Simulation summary

When the dissociation of SiOFBr into SiOBr and F in the gas phase is calculated with ωB97M-V//ωB97X-D3(BJ) (remark: not checked against measurements), the bond dissociation energy at 0 K is 6.05 eV.

We ran HSE06 on the (411) twin boundary in rutile TiO2 (remark: not checked against measurements; may depend on the cell's size; a lower structure may exist; the cut leaves faces that lie above the crystal's plain ones; the boundary is a wide layer) and found that its work of separation is 1.24 J/m².

When the etch step (*Si)2CF2 + HF(g) → (*Si)CHF2 + *SiF (HF breaking the C-Si back bond; once the site has reacted with 1 F2; C in place of the reacting Si atom) on Si(100)-(2×1):F with one F per dimer atom (A_cell = 1.18 nm²) is calculated with r2SCAN+rVV10 (remark: not checked against measurements), the adsorption energy before reaction (negative if bound) is -0.35 eV and the reaction energy (from the separated reactants to the product) is -1.24 eV.

We ran r2SCAN+rVV10 on a freestanding (0001)-oriented α-Al₂O₃ (corundum structure, R3̄c) film 8 cation layers thick (indices based on a 4.8 × 4.8 × 13.0 Å unit cell, +2% in-plane biaxial strain, no adsorbates) (remark: the same calculation in HSE06 missed its lab check; the k-mesh can miss a band edge) and found that its ionisation energy (from the bulk band edge, mean of both faces) is 6.94 eV.